According to DFT-PBE, the (0 1 0) ordered Si0.5Ge0.5 surface in Amm2, no. 38 (H-capped slab of thickness 9.9 Å) has a distance between the slab's top and bottom atomic planes, not counting H of 7.945 Å and a minimum pair distance r_min (H atoms omitted) of 2.364 Å.